DFT results

Crystal & Space group & System & Method & Remark & Result \\
\hline
Al$_{3}$GaN$_{2}$P$_{2}$ & P3m1, No. 156 & (11$\bar{2}$0) face, 8.7 Å thick film & DFT-LDA & - & electron affinity 4.37 eV \\
Mg3ZnGe2O8 & R-3m & In substituting for Ge, 1 in 4 & B3PW91 & - & theoretical widest gap near the Fermi level 3.012 eV; theoretical gap between filled and empty levels 0.000 eV; net spin moment of the cell 1 μB; largest spin moment on one atom 0.222 μB \\
Hf2PtS6 & P-3m1 & neutral Hf vacancy, 36-atom cell & r2SCAN+D3(BJ) & doubtful: the moment doesn't fit the electron count, so bands are partly filled on this k-mesh & net spin moment of the cell 2.938 μB; largest spin moment on one atom 0.453 μB \\
Sc5CuS8 & F-43m & neutral Sc vacancy (6-fold site), 28-atom cell & r2SCAN meta-GGA & doubtful: the moment doesn't fit the electron count, so bands are partly filled on this k-mesh & net spin moment of the cell 2.778 μB; largest spin moment on one atom 0.365 μB \\